DFT results

Crystal, Space group, Functional, Conduction-band effective mass [mₑ]
ZrGe2Si3N8, C2/m, AM05, 0.35
beta-tritin tetranitride, -, GGA-PBE, 0.10
rhombohedral Cl2 Cs1 O6 Rb1, R3m, PBE+D3(BJ), 1.57
Rb2CdI2Cl2, I4/mmm, GGA-PBE, 0.44